First-principles data

| compound | case | method | remark | interfacial Hf–Ti contact density (Hf in the film, Ti in the electrode) [per nm²] | shortest Hf(film)–Ti(electrode) distance [angstrom] | average Hf–Ti contact length (Hf in the film, Ti in the electrode) [angstrom] |
|---|---|---|---|---|---|---|
| a shorted capacitor of polar (Pca21) Hf0.5Zr0.5O2 (001) between Ti-ended TiN(111) electrodes | 8 cation planes thick, ordered alloy, rock-salt TiN strained to fit the film, abrupt single-domain model, polarization counted from cubic fluorite, with Ti in place of all the outermost cations at its top interface, polarized toward the top interface, at the interface that the polarization points away from | r2SCAN+rVV10 | not checked against measurements; the film became distorted at an interface | 12.6 | 2.93 | 3.40 |